Computed values

LDA gives antipolar o-ZrO2 (Pbca) with 6.25% Gd cation substitution compensated by 1.56% vacancies on the O sublattice (polar-phase (111) in-plane lattice, ε_∥ = +3%, this phase in its lowest-energy epitaxial orientation, single quasirandom Zr30Gd2O63 supercell) (remark: not checked against measurements) a shortest pseudocubic lattice parameter of 5.100 Å, a median of the three pseudocubic lattice parameters of 5.107 Å and a longest edge of the pseudocubic cell of 5.266 Å.
PBE0-D3(BJ)//ωB97X-D3(BJ) predicts that the gas-phase dissociation SnMe2Br2 → SnMeBr2 + CH3 (remark: not checked against measurements) has a bond dissociation energy (BDE) at 0 K of 2.75 eV.
rev-vdW-DF2 predicts that the reaction SiBrI* → SiI* + Br* on Si-terminated TaSi2(10-12) has a Br-Si bond length in the transition state (breaking bond) of 2.83 Å, a ν_imag of the transition state (magnitude, slab frozen) of 97 cm^-1, a net adsorbate charge at the transition state from Bader analysis of -0.51 e and a zero-point energy correction to the forward activation energy of -0.01 eV.
B3LYP-D4/C-PCM predicts that Ge–Si bond cleavage in Ge(SiH3)2F-SiH3 (a cluster model of SiGe) by HF in aqueous solution (extra explicit waters: 3, etchant: 1 M, mechanism: associative) (remark: this method missed its lab check; ωB97M-V's barriers for Ge and SiGe are far above those from measured etch rates) has a Gibbs free energy increase at 25 °C between the two points that define the ωB97M-V barrier of 169.8 kJ/mol.
TASK gives molybdenum (Mo) (remark: not checked against measurements) a ballistic conductance per unit area across the (001) plane of 1.26 ×10¹⁵ S/m², a ballistic conductance per unit area across the (110) plane of 1.18 ×10¹⁵ S/m², a ballistic conductance per unit area across the (111) plane of 1.23 ×10¹⁵ S/m² and an orientation-averaged ballistic conductance per unit area of 1.23 ×10¹⁵ S/m².
r²SCAN gives CuBaAs (P63/mmc) (at the r2SCAN equilibrium geometry) (remark: without dispersion, so weakly bound layers or chains may lie too far apart; its Fermi surface is small, so slight doping could change this greatly; it has a gap, or nearly one, in some functional, so may be no metal) a ρ₀λ product along a (constant mean free path approximation) of 213 ×10⁻¹⁶ Ω m², a c-axis ρ₀λ figure of merit in the constant-mean-free-path approximation of 434 ×10⁻¹⁶ Ω m² and a constant-mean-free-path ρλ (harmonic mean over the three principal axes) of 257 ×10⁻¹⁶ Ω m².
RPBE//rev-vdW-DF2 gives the reaction of adsorbed cyclo[C(O)CCHCH2CCHCHCH2] with adsorbed O to adsorbed cyclo[C(O)CCHCHCCHCHCH2] and OH on Rh(211) (remark: not checked against measurements) a ΔE_r (each adsorbed species calculated separately) of -0.27 eV.
HSEsol predicts that the point defect Mg_Si in low quartz (silicon(IV) oxide) (lowest-energy structure taken separately for each charge) (remark: not checked against measurements) has a relaxation volume in charge state -1 with the Fermi level at the valence band maximum of 13.2 Å3 and a relaxation volume (charge state -1, electron reservoir at the CBM) of -3.4 Å3.
r²SCAN+rVV10 gives Lu-substituted polar orthorhombic ZrO2 with Lu on 12.5% of cation sites and 3.12% of the O sites vacant to compensate it (σ = 0, single SQS configuration, Zr28Lu4O62) (remark: not checked against measurements) a cell length a of 5.254 Å, a b-axis length of 5.098 Å and a c-axis lattice parameter of 5.122 Å.
r²SCAN predicts that interstitial H in amorphous Ga-Zn oxide (Ga:Zn = 1:1) (charge -1, with H bonded to Ga at 1.63 Å, Zn at 2.19 Å, and 2.50 Å from the nearest O) (remark: a learned potential made the glass; this method's wavenumbers just missed their lab check) has a maximum harmonic vibrational wavenumber of H of 1616 cm^-1 and a net charge on H by Bader partitioning of -0.47 e.
r²SCAN+rVV10 gives the etch step *In + *OH + HI(g) → *In-I + H2O(g) (HI turning OH into H2O, with its I going to In) on a-InGaZnO4, surface OH number density = 6.9 per nm² (1.16 nm² surface cell) (remark: one patch of a glass that a learned potential made; the surface is metastable, as it has a lower form) a ZPVE correction to the adsorption energy before reaction of 0.04 eV and a ZPVE correction to ΔE_rxn (separated products relative to separated reactants) of 0.07 eV.
DLPNO-CCSD(T)/CBS//B3LYP-D4 plus ωB97M-V/SMD solvation gives the aqueous reaction HCl + [Si(OH)3(OAl(OH)3)]⁻ → Si(OH)4 + [AlCl(OH)3]⁻ (undissociated molecules at 1 mol/L in pure water, no explicit solvent) (remark: checked against only a few measurements) a ΔG_rxn at 25 °C of -27.1 kJ/mol.